Simulation summary

With DD-PBE0 on HSE06 geometries, we obtain for the C–H complex ($\mathrm{C_{Si}}$–$\mathrm{H_{i}}$) in 4H-silicon carbide (P6$_3$mc) (4H polytype, charge 0, spin 1/2, on the hexagonal site of Si, about Cs symmetry, nucleus: C with 1 C at 1.57 Å and 3 Si at 1.91 to 2.00 Å, 1.57 Å from the atom with the most spin) an isotropic ¹³C hyperfine coupling a of -19.3 MHz, an axial ¹³C hyperfine coupling b (A∥ = a + 2b) of -0.70 MHz and a net spin on the atom (in its Voronoi cell) of 0.004 electrons.
Calculations on the vacancy–H complex ($\mathrm{Va_{C}}$–$\mathrm{H_{i}}$) in diamond (carbon) (charge -2, spin 1/2, about Cs symmetry, nucleus: C with 4 C at 1.48 to 1.55 Å, 1.48 Å from the atom with the most spin, mean of 2 alike, the lower in isotropic coupling's size of 2 such) with PBEsol on HSE06 geometries yield an isotropic ¹³C hyperfine coupling a of -10.1 MHz, an axial ¹³C hyperfine coupling b (A∥ = a + 2b) of 0.93 MHz and a net spin on the atom (in its Voronoi cell) of 0.001 electrons.